Simulation summary

## LuAuO2 (space group R-3m)
r²SCAN results
hole effective mass in the heaviest direction: 2.39 m0
energy separation between the highest and second-highest valence bands at the VBM k-point: 0.84 eV
smallest vertical gap to the next band up among states near the conduction band edge: 2.86 eV
closest approach in energy of the top valence band to the next lower band around the VBM: 0.74 eV
abs(Ec↑ − Ec↓): 0.00 eV
splitting between the spin-up and spin-down valence band maxima: 0.00 eV

## BaF₄Sn (space group P4/nmm)
r2SCAN+rVV10, an upper bound results
ferroelectric double-well depth: 0.0 meV per atom
ferroelectric switching barrier: 0.0 meV per atom

## H₂LaLiO₃ (space group Fmmm)
HSE06 results
calculated bandgap energy: 4.61 eV

## IInTe (space group P2₁/c)
r²SCAN results
calculated EP at the smallest direct gap: 0.00 eV

## perovskite NNdO₂Ti
r²SCAN results
E_f: -2.90 eV/atom

## YHI2 (space group P63/mmc)
AMSET in r2SCAN with spin-orbit coupling results
AMSET thermopower at 300 K for 10¹⁹ cm⁻³ hole doping: 350 uV/K

## As₂SiZn (space group Pna2₁)
r²SCAN results
net spin moment: 0.00 μB/atom

## B₂H₈K₇Rb₂ (space group I4̄m2)
PBEsol results
net spin moment: 0.00 μB/atom